| crystal | space group | system | method | remark | result |
|---|---|---|---|---|---|
| Mg<sub>2</sub>InSn | Cmmm, #65 | Pb<sub>Mg</sub> defect, 25% Pb substitution | r²SCAN+SOC | doubtful: the k-mesh, or the interpolation on it, may be too coarse | D(E) averaged from about 0.4 eV below to about 0.4 eV above E<sub>F</sub> 0.395 states/eV per atom |
| CGe4Si7 | Cm | Ga substituting for Ge (next to 2 Ge and 2 Si), 25% Ga | DFT-PBEsol | - | D(E) averaged from about 0.4 eV below to about 0.4 eV above E<sub>F</sub> 0.157 states/eV per atom |
| LaTiSi<sub>2</sub> | Pmc2<sub>1</sub>, #26 | Nb<sub>Ti</sub> defect, 25% Nb substitution | RPBE | - | D(E) averaged from about 0.4 eV below to about 0.4 eV above E<sub>F</sub> 0.747 states/eV per atom |
| W<sub>4</sub>MoN<sub>5</sub> | P-6m2, #187 | neutral V<sub>N</sub> defect (site 3 of 3), 40-atom supercell | rev-vdW-DF2 | - | D(E) averaged from about 0.4 eV below to about 0.4 eV above E<sub>F</sub> 0.490 states/eV per atom |
| fcc Co | - | Ni<sub>Co</sub> defect, 3.7% Ni substitution | DFT-PBE | - | D(E) averaged from about 0.4 eV below to about 0.4 eV above E<sub>F</sub> 1.140 states/eV per atom; spin polarisation near the Fermi level -69.71 %; total spin moment per cell 43.55 μ_B; maximum local spin moment 1.672 μ_B |
| TaWS<sub>3</sub>Se | P3m1, #156 | Sb<sub>S</sub> defect (site 2 of 3), 1 in every 12 substituted | DFT-r2SCAN | doubtful | D(E) averaged from about 0.4 eV below to about 0.4 eV above E<sub>F</sub> 0.431 states/eV per atom |
| TaMoS2Se2 | P-6m2 | - | DFT (LDA) | - | D(E) averaged from about 0.4 eV below to about 0.4 eV above E<sub>F</sub> 0.373 states/eV per atom |
| NbTaAl<sub>6</sub> | Cmmm, #65 | - | DFT-PBEsol | - | D(E) averaged from about 0.4 eV below to about 0.4 eV above E<sub>F</sub> 0.179 states/eV per atom |